{"formula": "scandium at the Σ3 (111) coherent twin boundary with a [1-10] tilt axis in fcc copper", "case": "substituting for Cu, 1.51 solute atoms per nm²", "xc": "r2SCAN", "remark": "the solute's site lies off the boundary plane", "minimum Sc-Cu internuclear distance [Å]": 2.60, "Bader charge on the scandium solute [e]": 1.51, "expansion normal to the boundary relative to the clean boundary [Å]": 0.07}